DFT results

formula; symmetry; case; theory; volume [Å³ per atom]
triclinic Ag3NiNbO5; P-1, no. 2; -; r2SCAN+U; 14
Zr7B3; R-3m; -; r²SCAN; 18
hexagonal TiVCrSb3; P-6c2, no. 188; -; r²SCAN; 22
tetragonal Sc2TiCoPd8; P4/mmm, no. 123; -; r²SCAN; 15
orthorhombic Cu2ZnO2; Pca21, no. 29; -; r²SCAN; 12
monoclinic LaYNiS5; C2/m, no. 12; no spin; r2SCAN+rVV10; 20
monoclinic Be2GeON2; C2, no. 5; -; r²SCAN; 8
triclinic CuAl2SbO6; P-1, no. 2; -; r2SCAN+rVV10; 10